DFT (PBEsol) predicts that the (11-20) rhombohedral ordered Mg0.25Cd0.25Hg0.5Te surface (R3m, rhombohedral) (11.5 Å thin film) has an EA of 4.2 eV. rev-vdW-DF2 gives orthorhombic MoSSe (Pnnm, orthorhombic) a median energy of optical transitions of 3.614 eV. DFT (PBEsol) predicts that a (10-10)-cut slab of Sc3RuPt2 (approximately 12 Å thick, {211} in cubic notation, with iridium replacing the outermost platinum) has a mean distance to the closest neighbouring atom of 2.668 Å, a vertical distance between the top and bottom atoms of 10.43 Å and a minimum distance d_min from a substitution site to any atom in the rest of the slab of 2.502 Å. AM05 predicts that Ga substituting for Al (next to 6 Ag and 4 Al) in YAg7Al5 (C2) (1 in 10) has a near-Fermi-level density of states (DOS, window half-width ≈ 0.4 eV) of 0.291 states/eV per atom. hybrid DFT (HSE06) predicts that rhombohedral ordered Ge0.75Si0.25 (R-3, rhombohedral) has a near-Fermi-level density of states (DOS, window half-width ≈ 0.4 eV) of 0.131 states/eV per atom. PBEsol+DMFT predicts that the (100) tetragonal SrCo2Ga2 surface (P4/nmm, tetragonal) (10.4 Å thin film) has a largest screened d-shell local moment in the paramagnetic phase of 0.879 μ_B, a maximum equal-time d-shell moment of 1.519 μ_B and a mass enhancement m*/m of 2.019. HISS predicts that orthorhombic ordered Co2VSi0.5Ge1.5 (Amm2, orthorhombic) has a calculated bandgap of 0.0 eV. hybrid DFT (HSE06) gives a substitutional Bi impurity at the Se site (BiSe) (site 3 of 3) in trigonal NbMoSe3Te (P-3m1, trigonal) (on 1 of 18 sublattice sites) a near-Fermi-level density of states (DOS, window half-width ≈ 0.4 eV) of 0.474 states/eV per atom.